DFT results

Task: estimate the r2SCAN+U result for elpasolite Rb2NaFeF6.
Answer: shear modulus G 28 GPa and elastic modulus 71 GPa